crystal & space group & case & functional & result \\
\hline
monoclinic aluminum niobate(001) & - & - & the study of adsorption in HSE06+D4 (starting from r2SCAN's structures) & adsorption energy of H by HSE06+D4 0.41 eV \\
Hf₂TiN₃(001) & I4/mmm & - & the study of adsorption in HSE06+D4 (starting from r2SCAN's structures) & adsorption energy of H by HSE06+D4 -0.29 eV \\
LaRh5Si2 & Immm & (103) surface & the study of adsorption in HSE06+D4 (starting from r2SCAN's structures) & adsorption energy of H by HSE06+D4 -0.97 eV; adsorption energy of CO by HSE06+D4 -2.53 eV; adsorption energy of H less that of CO by HSE06+D4 1.56 eV \\
gurimite (barium orthovanadate) & - & (0001)-oriented surface & the study of adsorption in HSE06+D4 (starting from r2SCAN's structures) & adsorption energy of H by HSE06+D4 0.66 eV \\
Pt₃Si₂(130) & Cmcm & - & the study of adsorption in HSE06+D4 (starting from r2SCAN's structures) & adsorption energy of H by HSE06+D4 -0.50 eV; adsorption energy of CO by HSE06+D4 -1.10 eV; adsorption energy of H less that of CO by HSE06+D4 0.60 eV \\
TaIrSi(210) & Pnma & - & the study of adsorption in HSE06+D4 (starting from r2SCAN's structures) & adsorption energy of H by HSE06+D4 -0.87 eV \\
NiIr₃B₃(0001) & R3̄ & - & the study of adsorption in HSE06+D4 (starting from r2SCAN's structures) & adsorption energy of H by HSE06+D4 -0.73 eV; adsorption energy of S by HSE06+D4 -1.94 eV; adsorption energy of H less that of S by HSE06+D4 1.21 eV \\
YHf₂N₃(101̄2) & P3̄m1 & - & the study of adsorption in HSE06+D4 (starting from r2SCAN's structures) & adsorption energy of H by HSE06+D4 -0.65 eV \\